Computed values

Q: What does HSE06 on r2SCAN+rVV10 geometries give for NaCl-type AlN with In substituting 25% of the cations (fully relaxed Al₃₆In₁₂N₄₈ supercell, one special quasi-random structure) (remark: not checked against measurements)?
A: The VBM relative to wurtzite, aligned at the anions is -0.22 eV and the conduction band minimum relative to that of the wurtzite phase, anion-aligned is 1.53 eV.

Q: What does HSE06 on r2SCAN+rVV10 geometries give for NaCl-type AlN with Sc substituting 27.1% of the cations (fully relaxed Al₃₅Sc₁₃N₄₈ supercell, one special quasi-random structure) (remark: not checked against measurements)?
A: The VBM relative to wurtzite, aligned at the anions is 1.13 eV and the conduction band minimum relative to that of the wurtzite phase, anion-aligned is -0.86 eV.

Task: estimate the HSE06 on r2SCAN+rVV10 geometries result for layered hexagonal (held flat) AlN with Ca on 8.33% of the cation sites and V on 4.17% of the cation sites (stress-free, one quasi-random Al42Ca4V2N48 cell) (remark: not checked against measurements).
Answer: VBM relative to wurtzite, aligned at the anions 0.53 eV and conduction band minimum relative to that of the wurtzite phase, anion-aligned -0.26 eV

Q: What does HSE06 on r2SCAN+rVV10 geometries give for zinc blende GaN with In on 50% of the cation sites (stress-free, one quasi-random Ga24In24N48 cell) (remark: not checked against measurements)?
A: The VBM relative to wurtzite, aligned at the anions is 0.00 eV and the conduction band minimum relative to that of the wurtzite phase, anion-aligned is -0.17 eV.